* gaseous NiH(iPr-amd), name: (N,N'-diisopropylacetamidinato)hydridonickel: ωB97X-D3(BJ) Ni Hirshfeld charge 0.28 e, Hirshfeld charge of the lone H atom attached to the central Ni atom -0.18 e, Hirshfeld charge on the N,N'-di(propan-2-yl)ethanimidamidato ligand -0.10 e, Hirshfeld ρs(Ni) 1.73, Hirshfeld spin population of the monatomic H ligand on the central Ni 0.06, Hirshfeld spin population on the N,N'-diisopropylacetamidinato ligand 0.21